[rev-vdW-DF2] the reaction SiH(CH3)3* → Si(CH3)3* + H* on Ru(0001) precovered with 5.9 CH3 per nm², 1.02 nm² cell (remark: this method missed its lab check on clean surfaces' barriers; any barrier to entering the layer is left out): transition-state level on the energy profile, with the gas-phase reactant as zero = -0.26 eV
[rev-vdW-DF2] reaction Mo((CH3)3CN)2Cl2* → Mo(CH3C(CH2)(CH3)N)((CH3)3CN)Cl2* + H* on Mo(110) precovered with 2.3 (CH3)3CN per nm², 1.75 nm² cell (remark: this method missed its lab check on clean surfaces' barriers): transition-state level on the energy profile, with the gas-phase reactant as zero = -2.76 eV, ETS(covered) − ETS(clean), both relative to the gas phase = 2.07 eV